Calculated properties

rev-vdW-DF2 gives an ordered monolayer of the carboxylic acid C13H10O2 (R-COOH → RCOO* + H*, R = biphenyl-4-yl, H* on a surface anion) on clean Cu2O(111) surface (coverage 3.23 molecules nm⁻², 1 per surface cell) (remark: not checked against measurements; a non-stoichiometric surface may be more stable; protons moved, so the layer isn't quite the equation's product; includes a rearrangement of the surface) a reaction energy per molecule (from the uncoated surface and the gas, negative if favourable) of -2.14 eV and a reaction energy per area (from the uncoated surface and the gas, negative if favourable) of -6.9 eV/nm².
r²SCAN+rVV10 on rev-vdW-DF2 geometries gives an ordered monolayer of the alcohol C12H26O (R-OH → RO* + H*, R = dodecyl, H* on a surface anion) on bare anatase TiO2(101) (3.45 molecules per nm², 2 per cell) (remark: not checked against measurements; protons moved, so the layer isn't quite the equation's product) a reaction energy per molecule (from the uncoated surface and the gas, negative if favourable) of -1.98 eV.
optB88-vdW on rev-vdW-DF2 geometries gives an ordered monolayer of the alkyne C10H18 (R-C≡CH → RCC* + ½ H2, R = octyl) on bare Cu(111) substrate (coverage 3.64 molecules nm⁻², 1 per surface cell) (remark: not checked against measurements) a reaction energy per molecule (from the uncoated surface and the gas, negative if favourable) of -1.52 eV.
r²SCAN+rVV10 on rev-vdW-DF2 geometries predicts that an ordered monolayer of the thiol C12H26S (R-SH → RS* + H*, R = dodecyl, H* on a surface anion) on clean GaN(10-10) surface (coverage 3.04 molecules nm⁻², 1 per surface cell) (remark: not checked against measurements) has a reaction energy per molecule (from the uncoated surface and the gas, negative if favourable) of -3.85 eV.
BEEF-vdW on rev-vdW-DF2 geometries gives an ordered monolayer of the phosphonic acid C11H25O3P (R-PO(OH)2 → RPO3H* + H*, R = undecyl, H* on a surface anion) on bare α-Al2O3(0001) (3.41 molecules per nm², 2 per cell) (remark: not checked against measurements; protons moved, so the layer isn't quite the equation's product; includes a rearrangement of the surface) a reaction energy per molecule (from the uncoated surface and the gas, negative if favourable) of -3.97 eV.
r²SCAN+rVV10 on rev-vdW-DF2 geometries gives an ordered monolayer of the amine C10H6F17N (R-NH2 → RNH2*, R = 1H,1H,2H,2H-perfluorodecyl) on clean monoclinic HfO2(-111) (coverage 3.44 molecules nm⁻², 3 per surface cell) (remark: not checked against measurements) a reaction energy per molecule (from the uncoated surface and the gas, negative if favourable) of -2.12 eV.
r²SCAN+rVV10 on rev-vdW-DF2 geometries predicts that an ordered monolayer of the carboxylic acid C12H24O2 (R-COOH → RCOO* + ½ H2, R = undecyl) on bare W(110) (3.54 molecules per nm², 1 per cell) (remark: not checked against measurements; a carboxylate has bent over, and binds through its carbon too) has a reaction energy per molecule (from the uncoated surface and the gas, negative if favourable) of -3.26 eV.
optB88-vdW on rev-vdW-DF2 geometries gives an ordered monolayer of the phosphonic acid C8H19O3P (R-PO(OH)2 → RPO3H* + ½ H2, R = octyl) on bare Ta(110) (3.72 molecules per nm², 2 per cell) (remark: not checked against measurements) a reaction energy per molecule (from the uncoated surface and the gas, negative if favourable) of -3.93 eV.
optB88-vdW on rev-vdW-DF2 geometries predicts that an ordered monolayer of the aminosilane C15H35NSi (O-H* + R-SiMe2(NMe2) → O-SiMe2R* + HNMe2, R = undecyl) on α-quartz SiO2(0001) slab with a geminal hydroxyl coverage of 9.7 OH/nm² (coverage 3.25 molecules nm⁻², 2 per surface cell) (remark: not checked against measurements) has a reaction energy per molecule (from the uncoated surface and the gas, negative if favourable) of -1.32 eV.
rev-vdW-DF2 gives an ordered monolayer of the carboxylic acid C13H26O2 (R-COOH → RCOO* + ½ H2, R = dodecyl) on clean TiN(100) surface (coverage 4.48 molecules nm⁻², 2 per surface cell) (remark: not checked against measurements) a reaction energy per molecule (from the uncoated surface and the gas, negative if favourable) of -3.25 eV, a reaction energy per area (from the uncoated surface and the gas, negative if favourable) of -14.6 eV/nm² and a work function of the uncoated surface of 3.19 eV.
BEEF-vdW on rev-vdW-DF2 geometries gives an ordered monolayer of the thiol C18H38S (R-SH → RS* + ½ H2, R = octadecyl) on bare Au(111) substrate (coverage 4.58 molecules nm⁻², 1 per surface cell) (remark: not checked against measurements; without the metal adatoms that real thiolates bind; without the herringbone reconstruction) a reaction energy per molecule (from the uncoated surface and the gas, negative if favourable) of -1.28 eV.
optB88-vdW on rev-vdW-DF2 geometries predicts that an ordered monolayer of the thiol C11H24OS (R-SH → RS* + H*, R = 11-hydroxyundecyl, H* on a surface anion) on clean monoclinic WO3(001) (coverage 1.84 molecules nm⁻², 1 per surface cell) (remark: not checked against measurements; protons moved, so the layer isn't quite the equation's product) has a reaction energy per molecule (from the uncoated surface and the gas, negative if favourable) of -2.16 eV.
rev-vdW-DF2 predicts that an ordered monolayer of the phosphonic acid C18H39O3P (R-PO(OH)2 → RPO3* + H2, R = octadecyl) on bare Mo(110) (4.77 molecules per nm², 1 per cell) (remark: not checked against measurements) has a reaction energy per molecule (from the uncoated surface and the gas, negative if favourable) of -4.63 eV, a reaction energy per area (from the uncoated surface and the gas, negative if favourable) of -22.1 eV/nm² and a work function of the uncoated surface of 4.82 eV.
r²SCAN+rVV10 on rev-vdW-DF2 geometries predicts that an ordered monolayer of the phosphonic acid C11H25O3P (R-PO(OH)2 → RPO3H* + ½ H2, R = undecyl) on bare Co(0001) substrate (coverage 3.81 molecules nm⁻², 1 per surface cell) (remark: not checked against measurements) has a reaction energy per molecule (from the uncoated surface and the gas, negative if favourable) of -2.72 eV and a work function of the uncoated surface of 5.12 eV.
r²SCAN+rVV10 on rev-vdW-DF2 geometries gives an ordered monolayer of the thiol C12H26S (R-SH → RS* + H*, R = dodecyl, H* on a surface anion) on bare rutile SnO2(110) (4.66 molecules per nm², 2 per cell) (remark: not checked against measurements; sensitive to the slab's thickness; the slab's gap closes, so charge may pass between its sides) a reaction energy per molecule (from the uncoated surface and the gas, negative if favourable) of -2.33 eV.
r²SCAN+rVV10 on rev-vdW-DF2 geometries gives an ordered monolayer of the thiol C12H26S (R-SH → RS* + ½ H2, R = dodecyl) on bare Ag(111) substrate (coverage 3.97 molecules nm⁻², 2 per surface cell) (remark: not checked against measurements; without the metal adatoms that real thiolates bind) a reaction energy per molecule (from the uncoated surface and the gas, negative if favourable) of -1.82 eV.